Calculated properties

According to HSE06, a nearest-neighbor V<sub>Ge</sub>–V<sub>Ge</sub> pair in diamond-cubic Ge (Fd-3m) has a transition level above valence band (0/-1) of 0.12 eV, a transition level below conduction band (0/-1) of 0.63 eV, a transition level above valence band (-1/-2) of 0.30 eV and a transition level below conduction band (-1/-2) of 0.45 eV. According to r2SCAN+rVV10, a TlI(010)/SiC<sub>2</sub>N<sub>4</sub>(111) junction has a work of separation of 0.08 J/m². At the r2SCAN+rVV10 with HSE06 band edges level, I-42d CuAlSe2(101) on I-42d ZnSnP2(101), fit 2 (remark: this method missed its lab check) shows a valence offset (film less substrate) of -0.56 eV and a conduction offset (film less substrate) of 0.04 eV. According to r2SCAN, Au1 C1 Hf2 (R-3m) has a quadrupole coupling size (Au) of 606 MHz, a highest NQR line (Au) of 303 MHz and a field gradient Vzz (C) of 0.09 ×10²¹ V/m². At the r2SCAN level, Nowotny–Juza LiCdAs shows a largest shear thickness coupling k2 of 0.0 %, a largest clamped film e31f of 0.01 C/m² and a largest harvesting figure of 0 GPa. According to r2SCAN+rVV10, 193Ir Mössbauer spectroscopy of Ca1 Ir1 Si1 Sr1 (R3m) has a quadrupole splitting (Ir) of 2.83 mm/s, a field gradient Vzz (Ir) of 18.4 ×10²¹ V/m² and a field gradient's asymmetry (Ir) of 0.00. According to r2SCAN shifted to the HSE06 gap, ordered LiMg<sub>0.5</sub>Hg<sub>0.5</sub>F<sub>4</sub> (Cmmm) has a direct absorption at 589 nm of 30 per μm. According to HSE06, a random solid solution of CdSn<sub>x</sub>Si<sub>1−x</sub>As<sub>2</sub> (x = 0.25) (I-42d) has a theoretical band gap with spin-orbit coupling of 1.06 eV. At the r2SCAN+SOC level, ordered Mn<sub>3</sub>Ga<sub>0.5</sub>Al<sub>0.5</sub> (P4/mmm) shows a magnetic anisotropy constant of -0.96 MJ/m³ and a magnetic anisotropy energy of -0.11 meV per magnetic atom. At the r2SCAN with HSE06 band edges level, the point defect Sn<sub>Te</sub> in O4 Se1 Te1 (Cc) (Δμ at the growth limit of lowest defect ΔH<sub>f</sub>) (remark: further charges may be stable) shows a formation energy with Fermi level at valence band top (charge 0) of 1.15 eV. At the r2SCAN level, Ir2 Mg1 O6 Pd1 (Cmmm) shows a states at Fermi level with spin-orbit coupling of 0.51 per eV per atom. At the level of a learned potential, amorphous Ge<sub>10</sub>Sb<sub>22</sub>Se<sub>68</sub> (at.%) shows a mean coordination of 2.480. At the HSE06 level, the point defect V<sub>Si</sub> in Cu2 S4 Si1 Zn1 (Pc) shows a transition level above valence band (0/-1) of 0.99 eV and a transition level below conduction band (0/-1) of 2.06 eV. At the r2SCAN+rVV10 level, a Ni<sub>3</sub>Sn<sub>4</sub>(001)/GaSb(100) junction (remark: this method failed a lab check: work of separation) shows a work of separation of 1.32 J/m². According to r2SCAN with hybrid band edges, amorphous B2O3 on monolayer WS2 (remark: a learned potential made the glass; this method failed its lab check) has an electron barrier of 3.292 eV. According to r2SCAN, FeSi-type RuSi has a vibrational entropy (50 K) of 1.6 J/(mol K). At the r2SCAN with HSE06 band edges level, the point defect Cl<sub>O</sub> in Cl1 Nb1 O8 Pb2 Se2 (P2<sub>1</sub>) (Wyck. 2a, frac. coords. 0.33 0.51 0.76, most defect-favoring growth limit) shows a formation energy with Fermi level at valence band top (charge +1) of -0.98 eV. At the HSE06 level, interstitial Zn in Zn4BeS5 (I-4m2) (remark: further charges may be stable) shows a transition level above valence band (+2/0) of 2.79 eV and a transition level below conduction band (+2/0) of 0.97 eV. At the r2SCAN+SOC level, Co6 In1 La12 (Im-3) shows a magnetic anisotropy constant of 0.0079 MJ/m³ and a magnetic anisotropy energy of 0.0043 meV per magnetic atom. According to r2SCAN+SOC, Ti3Co2Ga (P4/mmm) has a magnetic anisotropy constant of -0.038 MJ/m³ and a magnetic anisotropy energy of -0.010 meV per magnetic atom. At the r2SCAN level, the 197Au Mössbauer spectrum of Th2CuAuAl6 (P4mm) shows a quadrupole splitting (Au) of 0.69 mm/s, a field gradient Vzz (Au) of 6.51 ×10²¹ V/m² and a field gradient's asymmetry (Au) of 0.00. According to r2SCAN with HSE06 band edges, Mg on Ga's site in GaAl3O6 (R-3) (in the growth that favours it most) (remark: further charges may be stable) has a formation energy with Fermi level in mid gap of 0.11 eV. At the r2SCAN+SOC level, RhPd12Cu3 (P4/mmm) shows an orbital moments (spins along c, Rh) of 0.102 μB and an orbital moments (spins along a, Rh) of 0.118 μB. At the r2SCAN level, Ir1 Sc1 Si1 (Pnma) shows a field gradient Vzz (Ir) of -16.4 ×10²¹ V/m² and a field gradient's asymmetry (Ir) of 0.54.